DFT results

* CuPt-ordered GaAlAs2, +0.75% biaxial strain in the (0001) plane: SevenNet-0 (machine-learned potential) strain energy per atom 1.039 meV atom⁻¹, half-trace of the in-plane stress tensor (compression negative) 0.920 GPa